DFT results

monoclinic CsSnSb (space group C2/m)
functional: HSE
DOS near E_F (about ±0.2 eV): 0.067 states/eV per atom

tetragonal WPt₄Cu₃ (space group I4/mmm), (100) facet, film thickness 5.8 Å
functional: BEEF-vdW
computed electronic band gap: 0.00 eV

tetragonal Ca₅RhPd₄ (space group P4/mmm), (110) facet, film thickness 9.9 Å
functional: rev-vdW-DF2
DOS near E_F (about ±0.2 eV): 0.401 states/eV per atom

monoclinic Co₄P₄TeSe₃ (space group Pc)
functional: HSE
K_0: 131 GPa

Li2UN2 (space group P-3m1), P substituting for N, 1 in 18
functional: MS-PBEl
remark: doubtful: it includes the strain energy of another functional's geometry
substitution energy: 1.58 eV

TaNbCo2 (space group P21/m), (010) surface, 5.9 Å film
functional: GGA-PBEsol
E_vac − E_F: 4.50 eV

Sr6Rh2Ag (space group P-31m)
functional: SOGGA
DOS near E_F (about ±0.4 eV): 0.585 states/eV per atom

tetragonal YCuOSe (space group P4/nmm), (100) facet, film thickness 5.8 Å
functional: r2SCAN+D3(BJ)-ATM
IP: 3.39 eV